DFT results

Within r²SCAN, Mn2Ir (Cmmm) is found to have a calculated band gap of 0.00 eV.
N8 Sc3 Ti5 (R-3m) was studied in phonons alone in r²SCAN, at 300 K, where its mean free path of electrons at 300 K in r2SCAN equals 4.6 nm.
Ga1 Na3 S3 (P21/c) was studied in HSE, where its calculated band gap equals 4.00 eV.
Within HSE, Ag2HgGeTeSe3 (Cm) is found to have a calculated band gap of 0.39 eV.
Within evGW0, low cristobalite (SiO2) is found to have a calculated band gap of 9.99 eV. As measured, SiO2 (amorphous, fused silica) has a band gap of 9.0 eV (298 K).
Cu2AlS3 (Cc) was studied in r²SCAN+rVV10, where its net moment equals 0.00 μB/atom.
Bi2 Nd3 Se1 (P-3m1) was studied in r²SCAN+rVV10, where its volume equals 31.3 Å³/atom.
Within r²SCAN, ordered In0.5Ga1.5O3 (R3) is found to have a density of 6.74 g/cm³, an energy above competing phases of 44 meV/atom and a cohesive energy of 4.78 eV/atom.
In1 Sb1 Se4 (P2/m) was studied in r²SCAN+rVV10 (remark: without scattering by electrons), where its lattice thermal conductivity along a at 300 K by the Boltzmann equation in r2SCAN equals 5.72 W/(m K), its lattice thermal conductivity along b at 300 K by the Boltzmann equation in r2SCAN equals 6.81 W/(m K), its lattice thermal conductivity along c at 300 K by the Boltzmann equation in r2SCAN equals 1.09 W/(m K), its mean lattice thermal conductivity with one isotope of each element at 300 K by the Boltzmann equation in r2SCAN equals 4.58 W/(m K) and its lattice thermal conductivity in its best direction at 300 K by the Boltzmann equation in r2SCAN equals 6.81 W/(m K).
Cd2 Hg1 Te3 (Cmc21) was studied in r²SCAN, where its volume equals 35.4 Å³/atom.
Within HSE06+D3, Bi2GeS4 (R-3m) is found to have an energy of formation of -0.33 eV/atom.
Within HSE06+D3, Al2 Bi1 P1 (I-42d) is found to have a calculated least direct gap of 1.41 eV, a calculated band gap with spin-orbit coupling of 1.12 eV, a density of 4.99 g/cm³ and an energy above competing phases of 83 meV/atom.
Within an optimally tuned hybrid (PBE-based), Cu1 Lu1 O2 (R-3m) is found to have a tuned share of exact exchange at short range of 27.7 % and a spread of the Wannier function that it's tuned on of 1.16 Å².
Within AMSET without the carriers' screening of phonons (r²SCAN's bands fitted to HSE06's, with spin-orbit coupling), Cu2 Ge1 S3 Te1 Zn1 (P1) (temperature: 600, bands: hse06, carriers: electrons, doping: 19) is found to have a mobility of electrons at 600 K by AMSET of 158 cm²/(V s), a mobility of electrons at 600 K by AMSET along the second-best axis of 156 cm²/(V s), a share of polar phonons in the pure crystal's scattering of electrons at 600 K of 88 %, a rate at which polar phonons scatter electrons in the pure crystal at 600 K of 33.7 per ps, a mobility with 10¹⁹ electrons per cm³ at 600 K by AMSET of 97 cm²/(V s) and a conductivity with 10¹⁹ electrons per cm³ at 600 K by AMSET of 156 S/cm.
Within r²SCAN, FeSi-type RuSi (P213) is found to have a volume of 13.1 Å³/atom.
MgZn4Te5 (P3m1) was studied in G₀W₀@r²SCAN (with r²SCAN's spin-orbit coupling added), where its calculated least direct gap by G0W0 with spin-orbit coupling equals 2.29 eV and its calculated excess of the least direct gap over the band gap by G0W0 with spin-orbit coupling equals 0.00 eV.
Mo3 Te4 (R-3) was studied in r²SCAN, from the Fermi surface, where its mean plasma frequency equals 0.97 eV.
Within Boltzmann equation in r²SCAN+rVV10, Bi6NpO12 (R-3) is found to have a share of the lattice thermal conductivity that is tunnelling between modes at 300 K by the Boltzmann equation in r2SCAN of 17.36 % and a mean width of the phonons, as a share of their frequency, at 300 K by the Boltzmann equation in r2SCAN of 3.48 %.
Y4Si3 (I-43d) was studied in r²SCAN, where its bulk modulus equals 73 GPa.
Sb3 Sn3 Y10 (P-62m) was studied in r²SCAN, where its energy of formation equals -0.98 eV/atom.
The (10-1) surface of HfZrO (P21/c) was studied in r²SCAN, where its surface energy equals 2.04 J/m2.
Within r²SCAN+rVV10, O9 Sr4 Ta2 (P-3c1) is found to have a net moment of 0.00 μB/atom.
Within r²SCAN, a Cd1 Mn1(110) slab (Pm-3m) is found to have a surface energy of 1.05 J/m2.
a 10H-SiC(01-11) slab (P3m1) was studied in r²SCAN (remark: may be polar), where its surface energy equals 3.38 J/m2. In the lab, SiC (hexagonal, P63mc) shows a mean surface energy of 3 J/m².